Simulation summary

- zincblende CuI: HSE06, corrected for spin-orbit coupling formation energy from the elements -0.37 eV atom⁻¹ [measured: formation enthalpy = -67.8 kJ/mol (marshite, 298 K)]